Calculated properties

We ran HSE06-D3(BJ)//r2SCAN+rVV10 with a ωB97M-V cluster correction on the etch step (*Si)SiF3 + HF(g) + H2O(g) → *SiH + H2O(g) + SiF4(g) (HF breaking the last Si-Si back bond, with H2O as the proton's relay; once the site has reacted with 2 HF) on Si(111) terminated with one H per outermost Si atom (surface unit cell of 1.15 nm²) (remark: not checked against measurements; a better way to the gas may need less; the product probably lies well above its usual form) and found that its co-desorption energy of the two gaseous products is 0.56 eV.
We ran ωB97M-V//r2SCAN+rVV10 on the etch step *Hf + *NH2 + HCl(g) + H2O(g) → *Hf-Cl + H2O(g) + NH3(g) (HCl turning NH2 into NH3, with H2O as the proton's relay) on aminated (001) surface of monoclinic HfO₂, with 3.8 bridging NH₂ and 3.8 bridging OH per nm² (surface unit cell of 1.06 nm²) (remark: not checked against measurements; a better way to the gas may need less; the surface is metastable, as it has a lower form) and found that its co-desorption energy of the two gaseous products is 1.64 eV.